First-principles data

DD-PBE0 on HSE06 geometries gives N substituting for O paired with Li substituting for Zn in InGaZnO4 [#10] (Ga and Zn ordered in rows, charge +1, spin 1/2, on the O site with 2 Ga and 2 Zn at a mean 2.03 Å, about C1 symmetry, nucleus: Ga with 4 O at 1.87 to 2.06 Å and 1 N at 2.10 Å, 2.1 Å from the atom with the most spin) (remark: this charge is never the stable one; the isotropic part lacks core polarization) a ⁶⁹Ga isotropic hyperfine coupling of 4.42 MHz and a ⁶⁹Ga anisotropic hyperfine parameter b (A∥ = a + 2b) of 7.94 MHz.
r2SCAN-D4//ωB97X-D3(BJ) predicts that the reactant complex of the gas-phase ligand exchange RuF5 + Al(CH3)3 → Ru(CH3)F4 + Al(CH3)2F (quartet) (remark: not checked against measurements) has an enthalpy change from the free reactants at 298 K of -121.0 kJ mol⁻¹.
r2SCAN+rVV10 gives a Ru atom (bonded to 7 C, and to 2 Ru of the surface) of intact adsorbed tricarbonyl(1,3-cyclohexadiene)ruthenium on pristine Ru(0001) (adsorption density 0.99 nm⁻²) (remark: at best metastable, as a reacted form is lower) a minimum Ru–C bond length of 1.95 Å, a Ru-C bond length (max) of 2.25 Å, a shortest bond length Ru-Ru (to the surface) of 2.76 Å, a longest bond length Ru-Ru (to the surface) of 2.77 Å and a height above the topmost non-hydrogen atom of the adsorbate-free surface of 2.4 Å.
r2SCAN+rVV10//rev-vdW-DF2 gives dissociation of adsorbed SiH2SiH2 into 2 adsorbed SiH2 on the Si-terminated tetragonal WSi2(112) surface (remark: the same calculation in rev-vdW-DF2 missed its lab check) an activation barrier relative to the adsorbed reactant of 0.89 eV.
detailed balance with unit sticking on r2SCAN+rVV10//rev-vdW-DF2 predicts that CH3NCH2 adsorbed on Si-terminated PtSi(011) (axes b < a < c) (remark: the same calculation in rev-vdW-DF2 missed its lab check on binding energies) has a log10(kd/s⁻¹) for desorption at 200 °C of -6.1, a log10(kd/s⁻¹) for desorption at 300 °C of -2.0 and a log10(kd/s⁻¹) for desorption at 400 °C of 0.8.
ωB97M-V//r2SCAN+rVV10 predicts that O2 adsorbed on hydroxylated monoclinic ZrO2(-111), with 4.5 bridging OH per nm² (coverage 0.75 per nm², intact) (remark: not checked against measurements) has an adsorption energy E_ads (negative = exothermic) of -0.22 eV.
PBEsol ΔSCF on r2SCAN+rVV10 geometries predicts that a C atom (in C3H9Si; bonded to 3 H and Si; one of 3 alike) of the adsorbed product of the step Si-H* + SiMe3(NMe2) → Si-SiMe3* + HNMe2 on (2×1)-reconstructed Si(100) surface with each dimer atom capped by one H (adsorption density 0.85 nm⁻²) (remark: its lab check passed, but had no case like this; the product may have lower forms) has a C 1s core-level binding energy (CLBE, from the surface's pre-adsorption vacuum level, aligned to one measured peak) of 288.69 eV.
RPBE//rev-vdW-DF2 gives adsorbed MoCl5 on Mo(110) with preadsorbed B at 23.2 atoms/nm² (1.12 nm² surface supercell) (remark: the same calculation in rev-vdW-DF2 missed its lab check on clean surfaces; an adsorbed state may be short-lived; it may split as it lands; it binds differently on the clean surface) a change in adsorption energy relative to the clean surface (positive = weaker binding) of 3.77 eV.
r2SCAN+rVV10 on rev-vdW-DF2 geometries predicts that an ordered monolayer of the phosphonic acid C6H6F9O3P (R-PO(OH)2 → RPO3H* + ½ H2, R = 1H,1H,2H,2H-perfluorohexyl) on pristine W(110) (packing density 3.54 molecules/nm², 1 per supercell) (remark: not checked against measurements) has an average reaction energy per adsorbate (uncoated surface and gas as reference, negative = favourable) of -3.24 eV and a bare-substrate work function of 5.02 eV.
ωB97M-V//ωB97X-D3(BJ) gives the dissociative attachment of a free electron to CH3F (gas phase, products CH2F⁻ and H) (remark: not checked against measurements) a reaction threshold energy from thermochemistry at 0 K of 4.05 eV.
RPBE gives the Σ57 (445)[1-10] symmetric tilt grain boundary in CsCl-type IrAl (remark: not checked against measurements) a work of separation per unit area of 2.76 J/m2.
r2SCAN+rVV10 gives a suspended 3-cation-layer-thick membrane cut parallel to the (100) plane of polar orthorhombic HfO2 (Pmn2_1) (hkl relative to a 3.4 Å × 5.1 Å × 3.8 Å cell, unpassivated) (remark: this method missed its lab check; it may have no barrier to the lower form; only metastable) a cation interlayer relaxation Δd_1,2 vs. bulk (counted from the surface inward, top and bottom averaged) of -6.9 %.
ωB97M-V//ωB97X-D3(BJ) gives the gas-phase dissociation MoO(NMe2)2⁻ → MoO(NMe2) + NMe2⁻ (remark: not checked against measurements) a ΔE_diss(0 K) of 3.55 eV.
scalar-relativistic r2SCAN gives the isolated neutral Ne–Fe diatomic system (lowest-energy state found, separate α and β spatial orbitals) a net number of unpaired electrons at 0.5 Å of 2, a net number of unpaired electrons at 0.6 Å of 2, a net number of unpaired electrons at 0.7 Å of 2, a net number of unpaired electrons at 0.8 Å of 2, a net number of unpaired electrons at 0.9 Å of 2 and a net number of unpaired electrons at 1 Å of 2.
r2SCAN+rVV10//rev-vdW-DF2 gives the reaction Zr(CH3)(Cp)* → Zr(Cp)* + CH3* on Si-terminated ZrSi2(021) (axes c < a < b) (remark: this method puts whole depositions too far uphill) a ΔE_rxn (species adsorbed separately) of -1.22 eV.
ωB97M-V//ωB97X-D3(BJ) predicts that the gas-phase dissociation TiCp(NH2)2 → TiCp(NH2) + NH2 (remark: not checked against measurements) has an energy required to break the bond at T = 0 K of 3.86 eV.
LAK on r2SCAN geometries predicts that an O atom (bonded to 3 In at 2.03 to 2.10 Å) in amorphous In-Ga-Zn oxide (In:Ga:Zn = 4:2:3) (defect-free, quenched sample 4) (remark: such values missed their lab check; a learned potential made the glass) has a ¹⁷O C_Q of 4.91 MHz.
transition-state theory on ωB97M-V//r2SCAN+rVV10 gives the reaction O-H* + Hf(OtBu)4 → O-Hf(OtBu)3* + tBuOH (Hf(OtBu)4 = tetrakis(tert-butoxo)hafnium) on β-Si3N4(0001) surface with OH and NH densities of 6.0 and 6.0 nm⁻², respectively (1.50 nm² slab cell, gas phase at 10 Pa) (remark: r2SCAN+rVV10 missed its lab check on sticking probabilities; the slab has a lower form) a log10 of the net rate per site in s⁻¹ at 150 °C, for this reaction in the absence of competing ones of 3.1, a log10 of the net rate per site in s⁻¹ at 250 °C, for this reaction in the absence of competing ones of 1.2, a log10 of the net rate per site in s⁻¹ at 350 °C, for this reaction in the absence of competing ones of -0.1 and a log10 of the net rate per site in s⁻¹ at 450 °C, for this reaction in the absence of competing ones of -1.0.
B3LYP-D4/C-PCM gives the second transition state in the aqueous oxidation of the Si-Si bond of Si(GeH3)(SiH3)(OH)-SiH3 (a cluster model of SiGe) by H2O2 (3 further explicit waters, etchant at 1 mol/L, multistep oxidation; at this point: Si-O forms, Si-Si breaks, O-O breaks and 2 H transfers) a Si–Si distance to the leaving group of 2.444 Å and a magnitude of the imaginary frequency ν‡ of 356 cm^-1.
one-shot HSE06 on r2SCAN+rVV10 orbitals and geometries predicts that a free-standing (010) film of 6 cation layers cut from polar orthorhombic (Pca21) Hf0.5Zr0.5O2 (polar axis c, Hf and Zr in alternate planes, with 2 × (O replaced by NH) on each face per 27 Å² cell) (remark: not checked against measurements) has a surface energy per unit area (mean of both faces, relative to the crystal and free NH3 and H2O at 0 K) of 2.83 J/m2, a ΔE vs. bulk m-phase (P21/c) and free NH3 and H2O at 0 K of 848.2 meV per cation, an energy of the parent bulk crystal relative to the bulk monoclinic (P21/c) phase of 66.1 meV per cation and a reaction energy relative to the bare film per O replaced by NH, with NH3 consumed and H2O released (negative if favorable) of 0.827 eV.
a mean-field microkinetic model on RPBE//rev-vdW-DF2 (worse than guessing on published processes) predicts that thermal ALD of Rh on Rh(111) using (EtCp)Rh(CO)2 followed by CH3OH (doses: 10 Pa for 2 s then 100 Pa for 10 s, with 5 s purges) (remark: this model missed its lab check; the model has no sink for the precursor's carbon, so any that stays limits growth; unlimited, CVD-like growth from an endless supply of gas, with solid C favoured; may be a numerical spike) has a net growth per cycle (GPC) of Rh at 100 °C of 3.7 atoms/nm².
HSE06 on r2SCAN geometries gives heavily aluminum-doped Si3Ge (P-4m2) with 12.5% germanium-site substitution (1.5×10²¹ cm⁻³) (ordered alloy, neutral dopants in a periodic supercell, undoped r2SCAN lattice parameters, without SOC) (remark: not checked against measurements) a ratio of doped to pristine band group velocity at the Fermi level, with supercell folding corrected for of 0.99, a band-unfolding weight on the Fermi surface of 83 %, a projection of the band onto Al atoms at the Fermi surface of 5.6 % and a Fermi-surface band character from the original atom on the dopant site, before substitution of 4.2 %.
ωB97M-V//ωB97X-D3(BJ) gives the gas-phase dissociation TeH(iPr)⁻ (in loosely held pieces) → TeH + iPr⁻ (remark: not checked against measurements) a ΔE_diss(0 K) of 2.43 eV.
r2SCAN+rVV10//rev-vdW-DF2 gives the reaction SiH4* + Cl* → SiH3* + HCl* on Si-terminated C54-TiSi2(111) (remark: not checked against measurements; a pose with a barely broken bond is lower) a ΔE_rxn (species adsorbed separately) of 0.59 eV.
transition-state theory on r2SCAN+rVV10 predicts that the reaction Si2H6(g) + H* → SiH3* + SiH4(g) (exchange with a surface group; the molecule's Si atom bonds to the surface group's H atom, and the rest of the molecule stays on the surface) at a surface P atom on (2 × 2) reconstruction of H-covered InP(001) (one H on each dimer, 1.39 nm² cell) (remark: not checked against measurements) has a common logarithm of the reaction rate in s⁻¹ per open site under 1 Torr of reactant gas at 400 °C of -7.8, a common logarithm of the reaction rate in s⁻¹ per open site under 1 Torr of reactant gas at 550 °C of -5.9, a common logarithm of the reaction rate in s⁻¹ per open site under 1 Torr of reactant gas at 700 °C of -4.5, a log10 k for the surface reaction of the adsorbed reactant (k in s⁻¹, 400 °C) of -0.9, a log10 k for the surface reaction of the adsorbed reactant (k in s⁻¹, 550 °C) of 1.5 and a log10 k for the surface reaction of the adsorbed reactant (k in s⁻¹, 700 °C) of 3.2.
r2SCAN + spin-orbit coupling gives Pd3Bi2S2 [I213] (r2SCAN structure) a ballistic-limit conductance per cross-sectional area, current crossing the (001) plane of 0.201 ×10¹⁵ S/m², a ballistic-limit conductance per cross-sectional area, current crossing the (110) plane of 0.204 ×10¹⁵ S/m² and a ballistic-limit conductance per cross-sectional area, current crossing the (111) plane of 0.209 ×10¹⁵ S/m².
CCSD(T)//ωB97X-D3(BJ) gives the gas-phase dissociative electron attachment e⁻ + SiH3(nPr) → SiH2(nPr) + H⁻ (remark: not checked against measurements) a reaction threshold energy from thermochemistry at 0 K of 3.21 eV.
B2GP-PLYP-D3(BJ)//ωB97X-D3(BJ) predicts that gaseous c-C3F6O (name: hexafluoropropylene oxide) (remark: not checked against measurements) has an ionization energy (adiabatic, cation rearranged) of 10.61 eV, an adiabatic EA (anion rearranges during geometry optimization) of 1.89 eV and a VDE of the rearranged anion of 5.02 eV.
RPBE + transition-state theory with r2SCAN vibrations predicts that interstitial Pt in PtAl2 [Fm-3m] (remark: the same calculation in r2SCAN missed its lab check on diffusion in compounds) has a base-10 logarithm of the defect diffusivity in cm²/s at 300 °C of -21.9.
PBE0-D3(BJ)//ωB97X-D3(BJ) gives the gas-phase dissociative electron attachment e⁻ + Ta(NEtMe) → Ta⁻ + NEtMe (remark: not checked against measurements; an atom's spin-orbit lowering may be too small) a reaction threshold energy from thermochemistry at 0 K of 3.39 eV.
PBE0-D3(BJ)//ωB97X-D3(BJ) predicts that the dissociative attachment process e + B(O)H → O⁻ + BH in the gas phase (remark: not checked against measurements) has a reaction threshold energy from thermochemistry at 0 K of 8.24 eV.
r²SCAN predicts that Au solute atom at a CSL interface of Cu(111) and Ru(0001) (0.72 nm² of interface per solute atom, supercell with 13:12 surface cells, rotation angle 16.1°, in-plane strains in Ru of -2.7% and -2.7%) (remark: not checked against measurements; an idealized interface, with no sites tried inside the Ru; the conductor would break within itself first) has an E_seg^FS (solute on the Ru fracture surface vs. substitutional in bulk Cu, negative if bound) of 0.10 eV.